Simulation summary

formula, symmetry, case, method, remark, result
monoclinic hafnium oxide, "P2_1/c, #14", "As at the O position, O site, CN = 4 (Hf), d_avg = 2.20 Å, M = 0 μB (q = +5), 1 μB (q = +4), metastable at q = +5", r2SCAN, it has rearranged away from the named sites; one charge is never the lowest (negative U); an unsure charge correction; such energies were too low in their lab check, "photon energy of vertical emission on electron capture at charge +5, if radiative 1.32 eV"
interstitial C at the (112)[1-10] symmetric tilt grain boundary in C11b WSi2, -, one solute atom per 0.82 nm², r2SCAN, not checked against measurements, "solute-induced change in the work of separation per solute atom in the Rice-Wang model, solute staying where cleavage leaves it (negative = embrittling) -0.92 eV; work of separation with solute minus that without, per area (solute not moved to another surface site after cleavage) -0.18 J m-2; free surface segregation energy of an interstitial solute relative to bulk WSi2, solute left in place on cleaving (< 0 when bound) -3.21 eV"
sinoite (disilicon dinitride oxide), -, "Cr at the Si position, lowest-energy configuration for each charge state", HSE06, not checked against measurements, relaxation volume in charge state -1 with the Fermi level at the valence band maximum 10.7 Å³; Ω_rel for q = -1 with EF at the conduction-band minimum 1.4 Å³
amorphous oxide of In and Ga in the atomic ratio 2:1, -, "O atom (bonded to 2 In and 2 Ga; to 3 In and 1 Ga without the defect; 3.42 Å from the defect) at an O vacancy (charge 0; the missing O was bonded to 3 In and 1 Ga; nearest metals In at 1.7 Å, In at 2.0 Å, Ga at 2.2 Å, In at 2.7 Å and Ga at 3.3 Å)", LAK on r2SCAN geometries, such values missed their lab check; a learned potential made the glass; includes a lasting rearrangement of the glass, ¹⁷O quadrupole coupling constant (C_Q) -2.01 MHz
rhombohedral bismuth telluride, "R-3m, #166", Ga at the Bi position, r2SCAN+rVV10 with HSE06 band edges, "a charge may not be stable; spin-orbit coupling matters here, and is left out; this method missed its lab check", (-2/0) level relative to the valence band maximum 0.68 eV; (-2/0) level's depth below the conduction band minimum 0.16 eV
initially clean Si(100)-p(2×2) (asymmetric dimers) with 1.7 F/nm² added, -, "recoil ejection of F from the surface, outward normal impulse on an outermost fluorine atom bound to 1 surface silicon atom, recoil energy 6.785 eV, one trajectory in a 1.18 nm² simulation cell at 0 K", r2SCAN molecular dynamics, -, "peak pull-back force F_max(F) 3.93 eV/Å; upward displacement of the F atom at maximum force 0.45 Å; polar ejection angle θ as the F clears the surface 16 deg; lateral KE of the ejected F as it comes clear 0.07 eV; E_kin of the slab at the instant the ejected F clears the surface 0.31 eV; max atomic displacement (slab atoms, at the time of F escape) 0.47 Å"
reaction cyclo[CH2CH2CH2CH2CH]* → cyclo[CH2CH2CH2CHCH]* + H* on β-Mo2N(001), -, -, non-spin-polarized r2SCAN+rVV10//rev-vdW-DF2, the same calculation in rev-vdW-DF2 missed its lab check; these minima needn't be the lowest, "Ea,fwd (from the adjacent pre-TS minimum) 0.245 eV; Ea,rev from the local minimum directly following the TS 0.798 eV"
amorphous InGaZnO4 of low density (4.75 g/cm³), -, "O atom (bonded to 1 In and 2 Ga; 2.91 Å from the defect) at an O vacancy holding one H (charge +1; as H on metal; the missing O was bonded to 3 In; nearest metals In at 2.0 Å, In at 2.2 Å, In at 2.3 Å, Ga at 3.2 Å and Zn at 3.6 Å)", LAK on r2SCAN geometries, such values missed their lab check; a learned potential made the glass, ¹⁷O quadrupole coupling constant (C_Q) 5.65 MHz
CHC(O)CHC(C)O* + O* → CC(O)CHC(C)O* + OH* on Rh(211), -, -, rev-vdW-DF2, not checked against measurements, "reaction energy relative to isolated adsorbed species, without coadsorbate interactions -0.70 eV"
an isolated pair of neutral Sb and Xe atoms, -, "lowest electronic state found, head-on collision, by centre-of-mass energy", scalar-relativistic Hartree-Fock, not checked against measurements, minimum interatomic separation R_min in a collision at 1000 eV 0.751 Å; minimum interatomic separation R_min in a collision at 3000 eV 0.537 Å
gaseous SbHF2, -, name: difluorohydridoantimony, ωB97X-D3(BJ), -, d(Sb–H) 1.714 Å; Sb–F interatomic distance (central atom to ligand) 1.903 Å; F-Sb-F bond angle 96 deg; fluorine–antimony–hydrogen angle 93 deg
Mo-terminated A15 Mo3Si(001) / 7 Cl atoms per nm² / Mo2Si-terminated A15 Mo3Si(001) junction, -, "stacking from bottom to top, close-packed rows parallel", r2SCAN + Landauer transport, this method missed its lab check on sharp joins of pure metals; an idealized interface; may not be converged; a lower structure may exist, areal resistance 2.31 fΩ m²; average electron reflection coefficient 65.0 %; conductance per area from the Landauer formula 0.2816 ×10¹⁵ S/m²
α-quartz SiO2, P3221, "C on Si's site next to interstitial O, charge -1, spin 1/2, about C1 symmetry, nucleus: C with 4 O at 1.32 to 1.42 Å, part of the defect, 2.77 Å from the atom with the most spin", PBEsol on HSE06 geometries, this charge is never the stable one, ¹³C Fermi contact term a -5.53 MHz; dipolar ¹³C hyperfine coupling constant T (A∥ = a_iso + 2T) 1.27 MHz; net unpaired spin inside the atomic Voronoi polyhedron -0.001 electrons
monoclinic HfO2(010) between Pt(111) electrodes, -, Hf atom (bonded to 6 O at 2.00 to 2.23 Å; 3.0 Å into the monoclinic HfO2(010) from the electrode's outer plane) in a stack, PBEsol ΔSCF on r2SCAN geometries, atoms' shifts narrowly missed their lab check; one small model of the interface; the shift's zero is unsure by a few tenths of an eV; the frozen core made Hf's shifts 21% too large in test molecules, "ΔEB(Hf 4f) relative to the m-HfO2(010) average taken 3–5.5 Å from the metal electrode -0.28 eV; initial-state part of ΔEB(Hf 4f) w.r.t. the mean EB of sites 3–5.5 Å from the metal in monoclinic HfO2(010) 0.00 eV; Hf 4f binding-energy shift due to final-state screening, relative to the mean line in the monoclinic HfO2(010) at distances of 3 to 5.5 Å from the metal -0.28 eV"
gaseous Sn(guan)2, -, "guan: N,N'-diisopropyl-2-dimethylamidoguanidinato", PBE0-D3(BJ), -, "molecular dipole moment 2.06 D; orbital energy of the HOMO -5.27 eV; computed HOMO–LUMO gap 4.99 eV; vibrational zero-point energy 1523.2 kJ/mol; standard absolute molar entropy, 298 K 819 J/(mol K); harmonic ν̃ of the most intense IR band 1543 cm⁻¹"
"rearranged form of bare β-Ga2O3(010), after adsorbing 2.9 H per nm²", -, "reaction 1/2 H2(g) → H(surface), 1.37 nm² cell", RPBE//r2SCAN+rVV10, "not checked against measurements; a rebuilt layer, which a real surface needn't reach", mean ΔE_rxn from zero up to this coverage -0.43 eV
gas-phase RuF3Cl fragmenting into RuF3 and atomic chlorine, -, -, B2GP-PLYP-D3(BJ)//ωB97X-D3(BJ), not checked against measurements; a ground state's spin is unsure, energy required to break the bond at T = 0 K 2.41 eV
amorphous In-Ga-Zn oxide (In:Ga:Zn = 1:1:4), -, "Zn atom (bonded to 4 O; 3.91 Å from the defect) at an O vacancy (charge +2; the missing O was bonded to 1 In and 3 Zn; nearest metals Zn at 2.0 Å, Zn at 2.3 Å, In at 2.4 Å, Zn at 2.6 Å and Zn at 3.3 Å)", r2SCAN, "not checked against measurements; a learned potential made the glass; without the cell's charged background, about 0.2 eV higher per unit of positive charge; with the core hole its sign may differ", Zn 1s XPS binding energy shift (initial-state approximation) referenced to the mean of all Zn sites in the defect-free film 0.28 eV; initial-state ΔBE(Zn 1s) vs. the same atom without the defect 0.13 eV
amorphous In-Ga-Zn oxide (In:Ga:Zn = 4:2:3), -, "Ga atom (bonded to 4 O at 1.82 to 1.90 Å) (the higher in coupling of 2 such), defect-free, quenched sample 5", HSE06 on r2SCAN geometries, such values missed their lab check; a learned potential made the glass, nuclear quadrupole coupling constant C_Q of ⁷¹Ga 17.0 MHz
Sn-doped rutile TiO2 (5 Sn replacing Ti in 8 formula units), -, "one SQS supercell, lattice relaxed at 0 GPa, space group Imm2, axes as in ideal rutile with a ≤ b", PBEsol, the same calculation in PBEsol on the r2SCAN+rVV10 structure missed its lab check, "ε∞,aa 5.17; high-frequency dielectric constant along b 5.17; ε^∞_cc 6.01"
cyclo[CH(SiCl)CHCHCHCH] adsorbate on Ni-terminated Ni2Si(100) in the δ phase (setting with b < a < c), -, -, rev-vdW-DF2, "some starts fell apart, so it may be short-lived", adsorbate net charge from Bader charge analysis -0.10 e; work function change upon adsorption at one adsorbate per 1.05 nm² -0.31 eV; harmonic ν_max of the adsorbate 3095 cm⁻¹
"GaAs:Be (F-43m, N_Be = 6.9×10²⁰ cm⁻³, 3.12% of Ga sites)", -, "neutral dopants in a periodic supercell, undoped r2SCAN lattice parameters, without SOC", r2SCAN, the same calculation in HSE06 missed its lab check, "Moss–Burstein shift from rigid-band doping of the pure host to the same hole concentration 0.417 eV; optical effective mass of the undoped host at the same hole concentration in the rigid-band approximation 0.409 m_0; unscreened ħω_p (undoped host, rigid bands, same hole concentration) 1.52 eV"
"vacancy-compensated Ca-doped Hf0.5Zr0.5O2 (monoclinic, P21/c) with 3.12% Ca on cation sites and 1.56% vacancies on O sites", -, "lattice-matched to the polar phase's (001) plane under +1% biaxial strain, own minimum-energy orientation, cation disorder from a single Zr16Hf15CaO63 SQS", r2SCAN+rVV10, -, effective coordination number around Ca 5.9; average bond length of Ca 2.282 Å; effective coordination number around Hf 6.7; average bond length of Hf 2.131 Å; effective coordination number around Zr 6.6; average bond length of Zr 2.145 Å
gaseous Ru(OMe)⁺, -, cation of: methoxoruthenium, ωB97M-V//ωB97X-D3(BJ), -, ground state multiplicity M 5
amorphous oxide of In and Ga in the atomic ratio 1:1, -, "O atom (bonded to 2 In and 1 Ga; 3.75 Å from the defect) at an O vacancy holding one H (charge -1; as H on metal; the missing O was bonded to 3 In; nearest metals In at 1.7 Å, In at 1.9 Å, In at 2.4 Å, Ga at 3.4 Å and In at 3.4 Å)", HSE06 on r2SCAN geometries, "such values missed their lab check; a learned potential made the glass; metals trap two of the electrons, and in HSE06 such forms are almost never as stable as charge +1", ¹⁷O quadrupole coupling constant (C_Q) 3.59 MHz
amorphous Al2O3 with 7.2 OH per nm², -, "C atom (bonded to 3 H and O; one of 4 alike) of intact adsorbed Ti(OMe)4, coverage 0.90 per nm²", r2SCAN on r2SCAN+rVV10 geometries, "one small patch, and a learned potential made the glass; the surface is metastable, as it has a lower form", "C Bader charge (ground state) 0.49 e; final-state Bader charge of C, including the core-hole charge -0.57 e; Bader electron gain ΔN of the adsorbate in response to core ionization (overestimates the transferred charge) 0.10; spread of initial-state C 1s binding-energy shifts over like sites (maximum minus minimum) 0.22 eV"
polar orthorhombic (Pca21) HfO2 with Mg on 3.12% of the cation sites and compensating vacancies on 1.56% of the O sites, -, "relaxed lattice parameters and positions (zero stress), one Hf31MgO63 SQS, no configurational averaging", r2SCAN+rVV10, -, mean Bader charge on Mg atoms 1.77 e; mean Bader charge on Hf atoms 2.73 e; mean Bader charge on O atoms -1.37 e
gas-phase dissociative electron attachment e⁻ + Si(SiMe3)F3 → Si(SiMe3)F2 + F⁻, -, -, r2SCAN-D4//ωB97X-D3(BJ), not checked against measurements, thermochemical threshold Eth(0 K) 3.41 eV
α-calcium fluoride, -, Li at an interstitial site, r2SCAN, "the guest may have taken a host atom's site; this charge state isn't settled; may be far off, from a poor partition", QTAIM charge of the Li atom with the defect in the -1 charge state 0.85 e
the gas-phase reaction TeH(nPr) → Te + C3H8, -, -, transition-state theory on PBE0-D3(BJ), not checked against measurements; the products need a change of spin, log10 of the high-pressure-limit rate constant in s⁻¹ at 200 °C -4.2; log10 of the high-pressure-limit rate constant in s⁻¹ at 300 °C -1.2; log10 of the high-pressure-limit rate constant in s⁻¹ at 400 °C 1.0
t-phase HfO2 (P42/nmc) with 6.25% Gd (cation-site basis) and 1.56% compensating O vacancies (O-site basis), -, "lattice-matched to the polar phase's (001) plane under -2% biaxial strain, own minimum-energy orientation, cation disorder from a single Hf30Gd2O63 SQS", LDA, the same calculation in r2SCAN+rVV10 missed its lab check; functionals disagree widely, "orientationally averaged static dielectric constant, clamped cell 35.1; clamped out-of-plane static dielectric constant with the c axis lying in the film plane 39.4; smallest principal component of the clamped static dielectric tensor 22.4; median principal value of the static relative permittivity tensor, constant strain 36.2; largest principal low-frequency dielectric constant, clamped (fixed strain) 46.6"
aqueous Si–N cleavage of the SiF3-N(SiH3)2 cluster model of SiN_x with water as the reactant and H3PO4 as the promoter, -, "3 extra explicit H2O, [etchant] = 1 M, associative pathway", ωB97M-V/SMD//B3LYP-D4, this method missed its lab check, free energy of the Si–N bond-breaking transition state TS4 relative to the isolated reactants at 25 °C 16.6 kJ/mol; Gibbs energy ΔG of the post-reactive complex relative to the reactants at infinite separation (25 °C) -5.9 kJ/mol